First-principles data

When B1 CaS is calculated with DFT-r2SCAN, the shear modulus μ is 43 GPa and the elastic modulus is 105 GPa.
We ran r2SCAN+rVV10 on Cl4Sn(100) (P2_1/c) and found that its γ_surf is 0.1 J m⁻².
We ran r2SCAN on Cu2O (dopant: Na, doping density: 10^16/cm³, growth: 640 °C at anion share 0.8) and found that its thermal ionisation energy of the acceptor is 0.145 eV and its log₁₀ of the concentration of compensating charges in cm⁻³ is 14.12.
When IrTh (Pm-3m) is calculated with DFT-PBE, the volume is 23 A^3/atom.